- monoclinic Pt₂SnSe₆ [#12]: r2SCAN+rVV10 shifted to the HSE06 gap calculated onset–gap separation (E_onset − E_gap) 0.60 eV, direct absorption onset at α = 10 μm⁻¹ 1.97 eV, α_dir(589 nm) 26 per μm, theoretical maximum power conversion efficiency of a 0.5 μm thick solar cell from direct absorption 16.2 %